First-principles data

r2SCAN+rVV10 predicts that one Xe atom in a-SiCN:H with 21 at.% H (modeled as Si46N32C26H28) (at one cell's bottleneck, in a ring of 10 Si, 5 C and 5 N atoms, centred 1.66 Å from the nearest atom of the undisturbed glass, closest contact Xe to H 2.37 Å, at the transition state) (remark: the glass is a bond-switching model; counted from a lower form of the glass) has an atoms-in-molecules (AIM) charge on xenon of 0.04 e, a max. atomic displ. (host atoms) of 1.73 Å and a glass strain energy of 1.35 eV.
r2SCAN+rVV10 gives one Xe atom in OSG (SiCOH) with two methyl groups per three Si atoms (modeled as Si27C18O45H54) (at one cell's lowest site, centred 2.63 Å from the nearest atom of the undisturbed glass, closest contact Xe to H 2.97 Å, at rest) (remark: the glass is a bond-switching model) an atoms-in-molecules (AIM) charge on xenon of 0.03 e, a max. atomic displ. (host atoms) of 0.57 Å and a glass strain energy of 0.10 eV.
r2SCAN+rVV10 predicts that one Xe atom in borophosphosilicate glass (BPSG) with 3 B and 2 P atoms per 14 Si atoms (Si28B6P4O75 cell) (at one cell's lowest site, centred 2.97 Å from the nearest atom of the undisturbed glass, closest contact Xe to O 3.24 Å, at rest) (remark: the glass is a bond-switching model) has an atoms-in-molecules (AIM) charge on xenon of 0.04 e, a max. atomic displ. (host atoms) of 0.27 Å and a glass strain energy of 0.05 eV.
r2SCAN+rVV10 predicts that one Xe atom in hydrogenated amorphous silicon carbide (SiC:H) with 42% H (modelled as Si40C44H60) (at one cell's lowest site, centred 2.87 Å from the nearest atom of the undisturbed glass, closest contact Xe to H 2.90 Å, at rest) (remark: the glass is a bond-switching model) has an atoms-in-molecules (AIM) charge on xenon of 0.03 e, a max. atomic displ. (host atoms) of 0.04 Å and a glass strain energy of 0.01 eV.
r2SCAN on r2SCAN+rVV10 geometries predicts that a Xe atom (no bond to the surface) of reacted XeF2 (split into Xe (with no bond to the surface) and 2 × F (on Al)) on a-Al2O3 functionalized with OH at 7.2 groups/nm² (coverage 0.90 per nm²) (remark: one small patch, and a learned potential made the glass; the surface is metastable, as it has a lower form; other products may be lower) has a Q_Bader of Xe (ground state) of 0.02 e, a Xe Bader charge (core-hole state, incl. hole charge) of 0.97 e and a number of electrons gained by the adsorbate on core-hole formation from Bader analysis, which overestimates the charge transfer of 0.06.